Simulation summary

| Crystal | Symmetry | System | Method | Remark | Result |
|---|---|---|---|---|---|
| Si on the Sc sublattice at the Σ5 (310)[001] symmetric tilt GB of Cu3Au-type Al3Sc | - | one solute atom per 1.06 nm² | RPBE | not checked against measurements | Rice-Wang ΔW_sep per solute, most favorable free-surface site on either side of the fracture (< 0 embrittling) -0.89 eV |
| TiN(111) capped by 1 ML O in the next-layer N positions, with one in three O bearing H | - | reaction O-H* + HfCp(NMe2)3 → O-Hf(C5H5)(NMe2)2* + HNMe2 (with further changes of bonds; HfCp(NMe2)3 = (cyclopentadienyl)tris(dimethylamido)hafnium), 0.93 nm² cell | RPBE//r²SCAN+rVV10 | not checked against measurements; other bonds change too | energy of the separated products relative to the separated reactants -1.25 eV |
| wurtzite AlN with Y on 8.33% of the cation sites | - | (0001) film at -3% biaxial strain, one quasi-random Al44Y4N48 cell, single domain | LDA | not checked against measurements | elastic modulus C11 386 GPa; elastic modulus C12 178 GPa; elastic modulus C13 132 GPa; elastic modulus C33 390 GPa; elastic modulus C44 85 GPa |
| gas-phase dissociative ionization e⁻ + MoCp(OMe)2 → Mo(OMe)2 + Cp⁺ + 2 e⁻ | - | - | B2GP-PLYP-D3(BJ)//ωB97X-D3(BJ) | not checked against measurements; a ground state's spin is unsure | thermodynamic threshold (T = 0 K) 11.90 eV |
| TiO2:Ge (rutile, 1 Ge_Ti in 8 f.u.) | - | (001) film at +2% biaxial strain, space group P-1 | r²SCAN+rVV10 | not checked against measurements | strain energy referenced to the fully relaxed, stress-free cell 27.3 meV per formula unit; ½(σ11 + σ22) in the film plane (positive when tensile) 6.6 GPa |
| cleavage of the NbBr–Br bond in gas-phase NbBr2 | - | - | ωB97M-V//ωB97X-D3(BJ) | not checked against measurements | bond dissociation energy at 0 K 4.23 eV |
| the gas-phase dissociative ionization e⁻ + BMe2(NMe3) → BMe(NMe3) + CH3⁺ + 2 e⁻ | - | - | CCSD(T)//ωB97X-D3(BJ) | not checked against measurements | thermodynamic threshold (T = 0 K) 13.42 eV |
| InGaZnO4 (amorphous, quench rate = 270 K/ps) | - | O atom (bonded to 3 In and 1 Zn; 3.32 Å from the defect) at an O vacancy holding one H (charge +1; as H on metal; the missing O was bonded to 2 In and 2 Ga; nearest metals Ga at 1.8 Å, In at 2.1 Å, Ga at 2.3 Å, In at 2.5 Å and In at 3.6 Å) | LAK on r²SCAN geometries | such values missed their lab check; a learned potential made the glass; the sign means little, as η is near 1 | nuclear quadrupole coupling constant C_Q of ¹⁷O -1.78 MHz |
| Al adatom overlayer on Pt(111) | - | 1.29 nm² cell | r²SCAN+rVV10//rev-vdW-DF2 | not checked against measurements | mean formation energy per adsorbate at 14.8 per nm², against Al(s) -1.18 eV; mean formation energy per adsorbate at 15.5 per nm², against Al(s) -1.01 eV |
| gas-phase reaction TaF4Br → TaF3Br + F | - | - | a collision-limit estimate on CCSD(T)//PBE0-D3(BJ) | not checked against measurements | common logarithm of an upper bound on the high-pressure-limit rate constant in s⁻¹ at 200 °C -45.2; common logarithm of an upper bound on the high-pressure-limit rate constant in s⁻¹ at 300 °C -34.2; common logarithm of an upper bound on the high-pressure-limit rate constant in s⁻¹ at 400 °C -26.5 |
| low quartz (silicon(IV) oxide) | - | defect pair of a substitutional phosphorus impurity at the silicon site and the oxygen vacancy (PSi–VO), in its lowest form at each charge | r2SCAN | not checked against measurements | P_min (q = +1, EF at VBM), lowest principal value of the elastic dipole tensor Pij (P > 0 for expansion) -11.6 eV; P2 (principal elastic dipole components ordered P1 ≤ P2 ≤ P3, positive = expansive), q = +1, EF = E_VBM -3.1 eV; highest principal component of the elastic dipole tensor, P_max (charge state +1, Fermi level at the valence band maximum, positive for expansion of the host) 0.3 eV |
| cluster of 3 Ta atoms on freestanding single-layer MoS2 with one S vacancy per 16 top-layer S sites | - | lowest form found, unreacted with the surface | r²SCAN+rVV10 | this method missed its lab check; rests on an intact structure that is metastable against reacting with the surface; the flat form isn't level | energy per atom relative to the bulk metal 2.51 eV; Eb = (E_slab + n E_atom − E_cluster/slab)/n 5.80 eV |
| clean Ru(0001) surface | - | trihydrido(trimethylamine)aluminium adsorbed, 1.01 nm² cell | transition-state theory on r²SCAN+rVV10 | - | Arrhenius activation energy for molecular desorption (250 °C) 4.59 eV; log10(A_des / s⁻¹) for molecular desorption at 250 °C 17.5; log10 of the molecular desorption rate constant in s⁻¹ at 150 °C -37.2; log10 of the molecular desorption rate constant in s⁻¹ at 250 °C -26.7; log10 of the molecular desorption rate constant in s⁻¹ at 350 °C -19.7; log10 of the molecular desorption rate constant in s⁻¹ at 450 °C -14.5 |
| nickel monoaluminide | Pm-3m | substitutional ruthenium impurity at the nickel site (RuNi) | LAK + defect scattering theory | not checked against measurements | dilute-limit defect resistivity per at.% 6.08 μΩ cm per at.% |
| tmeda adsorbed on Co(0001) | - | tmeda: tetramethylethylenediamine | detailed balance with unit sticking on r²SCAN+rVV10//rev-vdW-DF2 | the same calculation in rev-vdW-DF2 missed its lab check on binding energies | desorption rate constant at 200 °C, log10(k/s⁻¹) 0.8; desorption rate constant at 300 °C, log10(k/s⁻¹) 3.9; desorption rate constant at 400 °C, log10(k/s⁻¹) 6.1 |
| aluminium nitride | - | antisite aluminum on the nitrogen sublattice (AlN), charge +1, spin 3/2, about C3v symmetry, nucleus: Al with 3 N at 1.85 to 1.86 Å and 1 Al at 2.37 Å, 2.37 Å from the atom with the most spin, mean of 3 alike | DD-PBE0 on HSE06 geometries | - | ²⁷Al nuclear quadrupole coupling constant (NQCC) 8.43 MHz; spin-up minus spin-down electron count in the atom's Voronoi cell 0.243 electrons |
| F on O's site in a stack of monoclinic HfO2(010) between TiN(001) electrodes with 7.5 more O per nm² | - | 7.4 Å from the electrode's outer plane at interface 1, in the monoclinic HfO2, at a site bonded to 3 Hf, 9.4×10¹³ per cm² | HSE06 | one site in one model | defect charge state with EF aligned to the electrode Fermi level 1 e; Bader charge transfer from defect to electrode, in electrons gained by the electrode 0.38; distance from the F atom to its nearest bonded neighbour, Hf 2.15 Å; Bader charge of the F atom -0.82 e |
| the gas-phase dissociative electron attachment e⁻ + POI → PO + I⁻ | - | - | PBE0-D3(BJ)//ωB97X-D3(BJ) | not checked against measurements | thermodynamic threshold (T = 0 K) -0.53 eV |
| the reaction SiCl2CH3* → CH3* + SiCl2* on Ir(111) | - | - | rev-vdW-DF2 | - | C-Si bond length in the transition state (breaking bond) 2.08 Å; imaginary frequency of the transition state (magnitude, rigid slab) 106 cm⁻¹; net Bader charge of the adsorbate at the transition state 0.51 e; ΔE_ZPE‡ for the forward reaction -0.03 eV |
| non-crystalline SiBCN with 8 atom % H (represented by Si28B24N54C8H10) | - | reaction B-N + H2 → B-H + H-N of one molecule with one B-N bond, mean over 3 typical bonds | PBE0-D3(BJ) on r²SCAN+rVV10 geometries | the same calculation in r2SCAN+rVV10 missed its lab check on reaction energies; the glass is a bond-switching model; this glass's gap and easiest reactions may be those of defects; at some sites the attacked bond doesn't fully break | product-state energy with the free molecule plus empty glass as the zero of energy (negative = more stable) 0.07 eV |
| D0c AlPt3 | - | r2SCAN structure | LAK | the lattice has imaginary phonons at 295 K in one or more functionals | ρλ along the a axis at constant λ 11.8 ×10⁻¹⁶ Ω m²; (ρ₀λ)_c, constant mean free path 15.3 ×10⁻¹⁶ Ω m²; resistivity scaling figure of merit ρλ (constant-λ approximation, from orientation-averaged σ) 12.8 ×10⁻¹⁶ Ω m² |
| (001)-oriented silicon (2×1 surface, bare apart from the active site) | - | band of the Si-H stretch of SiH bonded to Ge and two Si (one mode per cell) at the reacting site after the step SiH2* → SiH* + H* (bridging neighbouring atoms of two dimers in one row (Si and Ge)), 2.4 nm² cell | rev-vdW-DF2 | the product may have lower forms | mean bond length ⟨r⟩ of the stretching bonds 1.521 Å |
| amorphous phase of TiO2 | - | reaction Ti-O + HF → Ti-F + H-O of one molecule with one Ti-O bond, at one 1.92 Å bond picked as typical, with the attacked Ti bonded to 6 O, and the leaving O to 3 Ti at angles of 97° and 155° to the bond | r²SCAN on r²SCAN+rVV10 geometries | the same calculation in r2SCAN+rVV10 missed its lab check on reaction energies; a learned potential made the glass; the search is unsure in glasses with a metal; the molecule splits at another bond first; the attacked bond doesn't fully break | product-state energy with the free molecule plus empty glass as the zero of energy (negative = more stable) -0.03 eV |
| amorphous multicomponent oxide with In, Ga and Zn cations in a mole ratio of 2:1:1 | - | hydroxyl's O at interstitial H (charge +1) | r²SCAN with half a core hole | such values missed their lab check; a learned potential made the glass; some sites aren't minima in HSE06; some sites include a lasting rearrangement of the glass | O K-edge onset (σ = 0.25 Mb, 1 eV broadening, calibrated to expt. ZnO peak, avg. of 16 sites) 533.52 eV; lower end of the range of oxygen K-edge onsets across 16 sites (defined at 0.25 Mb, 1 eV spectral broadening, energy axis calibrated with the measured ZnO peak) 532.85 eV; max E_onset of the O K edge (16 sites, σ_abs = 0.25 Mb, broadening 1 eV, aligned to exp. ZnO peak) 534.36 eV; 1σ scatter of the O K-edge XAS onset over 16 sites 0.46 eV; mean O K-edge centroid energy for 16 sites (528–548 eV window, 1 eV broadening, calibrated against the experimental ZnO peak) 540.03 eV; normalized first moment of the O K-edge XAS over 528–548 eV (1 eV broadening, energy axis aligned to the experimental ZnO peak, lowest of 16 sites) 539.51 eV |